Calculated properties

Task: estimate the HSE03 result for LiBiHfTiO6 (F-43m, #216).
Answer: calculated Eg^dir 2.374 eV

Task: estimate the HSE06@PBE result for strontium diiodide (Pnma, #62) (-0.75% [100] uniaxial strain).
Answer: calculated Eg^dir 4.727 eV

Task: estimate the PBE+D3 result for ordered Ga0.625Al0.375Se (P3m1, #156) (+1% isotropic strain within the (0001) plane).
Answer: calculated Eg^dir 0.958 eV

Task: estimate the PBEsol result for Pb2LaTaO6 (C2/m, #12) (keeping the Ba2LaTaO6 lattice).
Answer: calculated Eg^dir 1.931 eV